Simulation summary

With DFT (PBEsol), we obtain for HfV3N4 in Pm-3m (remark: doubtful: the cell and its end members may not have kept one structure) a mixing enthalpy with respect to Fm-3m HfN and Fm-3m VN of 88.22 meV atom⁻¹. With DFT (PBEsol), we obtain for a (100) slab of cadmium(II) selenide (CdSe) in Pmmn (6.5 Å film) a calculated Eg of 1.50 eV. Experimentally, bulk CdSe (P63mc) has a band gap of 1.7 eV (300 K). Calculations on Pt2PdF9 in P321 with PBEsol+DMFT yield a maximum long-time d-shell magnetic moment in the paramagnetic phase of 1.603 Bohr magnetons and a maximum short-time (τ = 0) d-shell moment of 1.789 Bohr magnetons. Calculations on the (100) surface of CaWO4 in I41/amd (11.0 Å film) with HISS yield an IP of 9.36 eV. With AM05, we obtain for Zn-site Hg (HgZn) (site 1 of 2) in Mg3CdZn2O6 in Pmm2 (1 in 8) (remark: doubtful: it includes the strain energy of another functional's geometry) an energy of substitution of 2.26 eV. Calculations on Ti-site Ca (CaTi) (3-fold site) in Ti4AlN3 MAX phase (3.12% Ca) with HSEsol yield a calculated occupied-unoccupied gap of 0.000 eV. Calculations on a slab model of the (001) surface of sodium metathioantimonite (NaSbS2) (about 11 Å thick, with Li for the outermost Na) with DFT (PBEsol) yield an electron affinity (EA) of 4.53 eV. Calculations on a neutral Ag-on-Na antisite defect (AgNa) in NaAg3S2 in Fd-3m (24-atom cell) with GW (G₀W₀@HSE06) yield a calculated widest band gap in the vicinity of the Fermi level of 1.205 eV and a calculated occupied-unoccupied gap of 1.205 eV. With DFT (PBEsol), we obtain for a (010) slab of LiFeAl2O6 in C2/m (8.4 Å film) (remark: not the ground state) an IP of 6.39 eV. Calculations on Al-site Cd (CdAl) (site 1 of 5) in MgLa2Al7 in P-4m2 (1 in 28) with DFT (PBEsol) yield an energy of substitution of -0.11 eV. Calculations on a (11-20) slab of Ge3Si2C in P3m1 (3.7 Å film) with DFT (r2SCAN) yield a surface energy of 0.52 J m⁻². Calculations on CrCo2 in Cmcm with HISS yield a DOS within ~0.2 eV of EF of 0.608 states/eV per atom. With r²SCAN+rVV10, we obtain for a neutral Ca-on-Pt antisite defect (CaPt) in Ca2PtNiN in P4/mmm (30-atom cell) a DOS within ~0.4 eV of EF of 0.438 states/eV per atom. With r²SCAN+rVV10, we obtain for a neutral Si-on-Te antisite in TaSiTe in P4/nmm (24-atom cell) an average outward movement of the atoms coordinating the defect site of -0.022 Å and a max. displacement of host atoms of 0.023 Å. With r²SCAN+SOC, we obtain for the (110) surface of LaScAl2 in P4/mmm (7.5 Å film) a surface energy of 1.11 J m⁻². Calculations on Ba2Sr3Ca4 in C2/m with DFT (PBEsol) yield a cell volume per atom of 48.2 Å^3/atom. Calculations on a (010) slab of Hf4TiC2N3 in Immm (9.0 Å film) with r²SCAN+SOC (remark: doubtful: it includes the strain energy of another functional's geometry) yield a surface energy of 1.60 J m⁻². With LDA (VWN), we obtain for Zr2Nb2Ru in R3m (remark: doubtful: it includes the strain energy of another functional's geometry) a mixing enthalpy with respect to R-3m Zr4Ru and R-3m Nb4Ru of 53.04 meV atom⁻¹. Calculations on Ta2WTiC4 in I-4m2 with DFT (PBEsol) yield a DOS within ~0.2 eV of EF of 0.347 states/eV per atom, an isotropic shear modulus μ (Hill approximation) of 232.2 GPa, a polycrystalline Young's modulus (Hill) of 567.4 GPa, an elastic stiffness c11 of 766.0 GPa, an elastic stiffness c12 of 124.4 GPa and an elastic stiffness c13 of 126.0 GPa. With hybrid DFT (HSE06), we obtain for N-site O (ON) (site 3 of 3) in TaNbCN in P3m1 (1 in 12) a DOS within ~0.4 eV of EF of 0.288 states/eV per atom. With DFT (PBEsol), we obtain for Si-site Al (AlSi) (site 1 of 2) in PtPdSi2 in P21/m (under -2% of biaxial strain in the (100) plane (on the ordered crystal's own axes), 25% Al) a unit-cell parameter a of 5.699 Å, a b-axis lattice constant of 3.480 Å, a c-axis length of 5.864 Å, an average distance from the impurity site to the 8 nearest atoms of 2.593 Å and a volume change per atom of 0.516 %. Calculations on Fe5Si3 in P63/mcm with PBEsol+DMFT yield a maximum long-time d-shell magnetic moment in the paramagnetic phase of 0.898 Bohr magnetons and a maximum short-time (τ = 0) d-shell moment of 1.914 Bohr magnetons. With DFT (r2SCAN), we obtain for Pd3Au4 in Immm a unit-cell parameter a of 2.901 Å, a b-axis lattice constant of 3.925 Å, a c-axis length of 20.12 Å, a mass density of 16.05 g/cm^3, a ⟨dNN⟩ of 2.825 Å and a minimum distance between any two atoms of 2.824 Å. With DFT (PBEsol), we obtain for a (100) slab of Ag4Cu3 in I4mm (7.1 Å film) (remark: doubtful) a DOS within ~0.2 eV of EF of 0.323 states/eV per atom. With SOGGA, we obtain for Al-site Pb (PbAl) in Rh3Al in P4/mbm (1 in 8) (remark: doubtful: it includes the strain energy of another functional's geometry) an energy of substitution of 2.58 eV. With WC, we obtain for Cu4PbGeS4Se2 in Cm a DOS within ~0.4 eV of EF of 0.338 states/eV per atom. Calculations on W substituting for Ti in HfTiTaPd in P4mm (1 in 8) with DFT (PBEsol) yield a DOS within ~0.4 eV of EF of 0.890 states/eV per atom. With OFR2, we obtain for Cd-site Au (AuCd) (site 1 of 2) in CdHgSSe in Pm (1 in 8) a calculated occupied-unoccupied gap of 0.000 eV. With DFT (PBEsol), we obtain for Cd4Zn3S7 in Imm2 an isotropic shear modulus μ (Hill approximation) of 23.01 GPa, a polycrystalline Young's modulus (Hill) of 62.05 GPa and a νH of 0.348. Calculations on Ti-site Zr (ZrTi) in Hf3TiAs4 in P3m1 (1 in 4) with DFT (PBEsol) yield an energy of substitution of -0.34 eV. Calculations on a (110) slab of AgIn4 in I4/m (14.6 Å film) with hybrid DFT (HSE06) (remark: doubtful: it includes the strain energy of another functional's geometry) yield a surface energy of 0.47 J m⁻². With DFT (PBEsol), we obtain for MgIrGe in P4/nmm a cell volume per atom of 17.0 Å^3/atom.